formula	space group	theory	result
Ti3Cu4In	P4/mmm, tetragonal	DFT (r2SCAN)	density of states at the Fermi level 0.56 per eV per atom
MnPd14Sb	P4/mmm, tetragonal	DFT (r2SCAN)	net spin moment 0.0 μB per atom